Calculations on the (110) surface of TaNb4CN4 (I4mm) (4.4 Å film) with HSE06 (remark: doubtful: the k-mesh, or the interpolation on it, may be too coarse) yield a work function Φ of 2.82 eV. With PBEsol, we obtain for the (001) surface of Mg4LaIr2 (P42/mnm) (10.0 Å film) a work function Φ of 3.67 eV.